Computed values

compound  case  theory  remark  result
free-standing ZrO₂ slab (parent phase: polar orthorhombic Pca21, orientation: (111), cation layers: 5)  [001] polar axis, added O coverage of 1 per 46 Å² on each face, bound as peroxide  one-shot HSE06 on r2SCAN+rVV10 orbitals and geometries  not checked against measurements; includes the effect of the field from its faces' net charge; it may have no barrier to the lower form; only metastable  slab energy in excess of the bulk crystal and free O₂ at 0 K, divided by the total area of both surfaces 1.416 J m⁻²; E_form from bulk monoclinic P21/c and free molecular O₂ at 0 K 466.8 meV per cation; chemisorption energy per O from O₂ as a peroxo species on the bare film (negative when favoured) 0.487 eV
t-HfO₂ (100) slab in vacuum (P42/nmc, 8 cation layers)  indexing cell 3.6 × 3.6 × 5.2 Å, biaxial strain: -3%, adsorbates: none  r2SCAN+rVV10  not checked against measurements; the film left that phase as it relaxed, and what it became depends on the search  (E_slab − N·E_bulk)/(2A), with E_bulk at the same strain as the slab 1.527 J m⁻²; E − E_bulk(monoclinic P21/c, unstrained) 606.5 meV per cation; absolute electrostatic potential energy difference between the vacuum regions on either side of the slab 0.00 eV
t-Hf₀.₅Zr₀.₅O₂ (001) slab in vacuum (P42/nmc, 4 cation layers)  2 O replaced (2 F for each) per 26 Å² surface cell per side, layer-by-layer Hf/Zr ordering, indices of the 3.6 × 3.6 × 5.2 Å bulk cell  r2SCAN on r2SCAN+rVV10 geometries  not checked against measurements; the film left that phase as it relaxed, and what it became depends on the search  surface excess energy per unit area, averaged over the top and bottom surfaces and referenced to the crystal and free HF and H₂O at 0 K -1.437 J m⁻²; ΔE vs. bulk m-phase (P21/c) and free HF and H₂O at 0 K -461.2 meV per cation; reaction energy relative to the bare film per O replaced by 2 F, consuming HF and releasing H₂O (negative if favorable) -2.279 eV; absolute electrostatic potential energy difference between the vacuum regions on either side of the slab 0.00 eV